First-principles data

- Ir1 O4 Ti1 (I4̄m2, #119): DFT-r2SCAN net moment 0.0 μB per atom
- Lu2RuO6 (C2/c): DFT-HSE06 net moment 0.0 μB per atom
- Be1 Ga1 P3 Si1 (P2₁, #4): r²SCAN+rVV10 net moment 0.0 μB per atom
- Ga2 O3 Sn2 (P1̄, #2): r²SCAN+rVV10 net moment 0.0 μB per atom
- AlTi2N3 (P-3m1): DFT-r2SCAN net moment 0.0 μB per atom
- Cu2GaGe (P21): DFT-r2SCAN net moment 0.0 μB per atom
- Mn1 Ni1 S2 (P3̄m1, #164): r²SCAN+rVV10 net moment 0.8 μB per atom
- Ca1 Se2 Ti1 (C2/m, #12): DFT-r2SCAN (remark: the magnetic order is undecided) net moment 0.0 μB per atom
- Al7 C1 (R3̄, #148): DFT-r2SCAN net moment 0.0 μB per atom
- Ag1 Ni2 Pd9 Te2 (P4/mmm, #123): DFT-r2SCAN (remark: the magnetic order is undecided) net moment 0.2 μB per atom
- Na2SnOsO6 (C2/m): DFT-r2SCAN (remark: the magnetic order is undecided) net moment 0.1 μB per atom
- Ba2 Ga1 Se3 (Immm, #71): DFT-r2SCAN net moment 0.0 μB per atom
- Cs3 Fe12 Na1 O20 (Fm3̄, #202): r²SCAN+U net moment 0.0 μB per atom
- B2 C1 Gd1 (R3̄m, #166): DFT-r2SCAN (remark: the magnetic order is undecided) net moment 0.0 μB per atom
- N4 Si2 Zr1 (Cmce, #64): DFT-r2SCAN net moment 0.0 μB per atom
- Sc2 Te5 V1 (Pc, #7): r²SCAN+rVV10 net moment 0.0 μB per atom
- ScV2Ge (Pmmm): DFT-r2SCAN net moment 0.0 μB per atom
- Sn5C (Pm): DFT-r2SCAN net moment 0.0 μB per atom
- Al2 Si2 Zn1 (Pmma, #51): DFT-r2SCAN net moment 0.0 μB per atom
- ScFeSi (Pnma): DFT-r2SCAN net moment 0.0 μB per atom
- Sc2 Sn1 (P6̄2m, #189): DFT-r2SCAN net moment 0.7 μB per atom
- Al3 Cu1 O6 (R3̄, #148): DFT-r2SCAN (remark: the magnetic order is undecided) net moment 0.2 μB per atom
- Ba2 Sb6 Si1 (C2/c, #15): DFT-r2SCAN net moment 0.0 μB per atom
- Bi1 O4 Ta1 (P1̄, #2): DFT-r2SCAN net moment 0.0 μB per atom